Simulation summary

formula & space group & system & theory & ionization energy [eV] \\
\hline
HgCdTe2 & R3m & (11-20) surface & r2SCAN+rVV10 & 5.3 \\
monoclinic Ca2TaN3(010) slab & C2/c & - & DFT (r2SCAN) & 2.9 \\
orthorhombic Ag2S(010) slab & Cmcm & - & DFT (r2SCAN) & 6.1 \\
orthorhombic Na4TiO4(110) slab & Cmcm & - & DFT (r2SCAN) & 3.8 \\